1. In3Al2NP4 (space group Cm), neutral Al vacancy (next to 1 N), 30-atom cell: BLYP+D3 calculated maximum gap around the Fermi energy 0.536 eV, calculated E_LUMO − E_HOMO 0.000 eV